Computed values

| Crystal | Symmetry | Case | Functional | Result |
|---|---|---|---|---|
| BeBr2 | Ibam | - | rev-vdW-DF2 | hole mass (harmonic mean over directions) 2.440 m_e |
| MgCN2 | R-3m | -3% uniaxial strain along [0001], other dimensions held | PET-OMat-S (machine-learned potential) | energy relative to the unstrained cell 11.43 meV/atom; uniaxial stress, positive in tension -11.03 GPa |
| alpha-oxygen (O) | - | - | rVV10 | electron effective mass 2.38 m_e |
| ZnVPO6 | Cm | - | MACE-MPA-0 (machine-learned potential) | volume 12.4 Å³/atom |